Compound & Symmetry & Case & Method & Remark & Result \\
\hline
GaInSc$_4$N$_2$ & P$\bar{6}$m2, No. 187 & (11$\bar{2}$0) surface plane, t$_{film}$ = 8.0 Å & HISS & - & work function 2.96 eV \\
ZrHf$_3$S$_6$Se$_2$ & P3m1, No. 156 & neutral S vacancy (site 5 of 6), pure-element reservoirs, 36-atom supercell & r2SCAN+D3(BJ) & - & formation energy E$_f$ 4.67 eV \\
α-GeSe & Pnma, No. 62 & O replacing Se, site fraction 1/16 & r2SCAN+rVV10 & - & substitution energy -1.24 eV \\
ZnPd$_6$Si & I4/mmm, No. 139 & (100) surface plane, t$_{film}$ = 10.1 Å & HSE & - & computed band gap 0.00 eV \\
Ba$_2$GeO$_2$Te$_2$ & P2$_1$/m, No. 11 & (010) surface plane, t$_{film}$ = 15.9 Å & r²SCAN & - & ionization potential 5.07 eV \\
Hg$_3$CdS$_3$Se & P1, No. 1 & - & HSE & - & computed band gap 0.66 eV \\
GaIn$_2$BAs$_4$ & Pm, No. 6 & Te replacing As (site 7 of 8), site fraction 1/16 & r2SCAN-L & doubtful: it includes the strain energy of another functional's geometry & substitution energy 0.47 eV \\
Pd$_2$Sc$_2$Ge & C2/c, No. 15 & - & GGA-PBEsol & - & density of states N(E) averaged over approximately E$_F$ ± 0.4 eV 0.571 states/eV per atom \\